r²SCAN+U gives Na₂Mn₃O₇ [P1̄] (remark: the magnetic order is undecided) a magnetic moment of 0.75 μB/atom.
PBEsol predicts that FeIr₄ [I4/m] has a PBEsol saturation magnetization μ_0M_s of 0.00 T.
r²SCAN+U gives SrV₄O₈ [C2/m] (remark: not an altermagnet) a current spin polarization P (maximized over direction) of 0.00 %, a largest altermagnetic band splitting of 0.00 eV and an avg. altermagnetic splitting ΔE_avg of 0.000 eV.
r²SCAN+rVV10 predicts that manganese phosphorus triselenide (MnPSe₃) [R3̄] has a crystal density of 4.58 g/cm3, a signed distance to the hull of all other phases (positive above) of -61 meV/atom and a cohesive energy of the solid of 3.53 eV atom⁻¹.
PBEsol gives a (101̄0)-oriented wurtzite mercury selenide surface a γ_surf of 0.17 J/m2.
r2SCAN gives YFe₂Si₂ [I4/mmm] (spin-paired calculation) a volume per atom of 14.8 A^3/atom.
r²SCAN+rVV10 gives the (010) surface of Ba2GeS4 [Pnma] a γ_surf of 0.47 J/m2.
r²SCAN+rVV10 predicts that C₅H₁₁PN₂F₄ [P1̄] has a bulk modulus B_0 of 15 GPa.
r²SCAN+rVV10 gives C₅H₁₀N₂F₂ [C2/c] a bulk modulus B_0 of 12 GPa.
r²SCAN+rVV10 predicts that K₂TeBr₄ [I4/mmm] has a crystal density of 3.62 g/cm3, a signed distance to the hull of all other phases (positive above) of 45 meV/atom and a cohesive energy of the solid of 2.73 eV atom⁻¹.
r²SCAN+rVV10 gives Ga₂SiTe [I4̄2d] a heat of formation of -0.18 eV atom⁻¹.
r2SCAN predicts that CuCrTeO6 [Pnn2] has a volume per atom of 10.3 A^3/atom.